Computed values

crystal & symmetry & case & functional & density of states N(E) averaged over approximately E$_{F}$ ± 0.2 eV [states/eV per atom] \\
\hline
Al2Cu & Immm & (001) surface, 12.4 Å film & r2SCAN+D3(BJ) & 0.294 \\
cuprostibite (Cu$_{2}$Sb) & - & (100) facet, 10.1 Å thick layer & DFT-PBEsol & 0.306 \\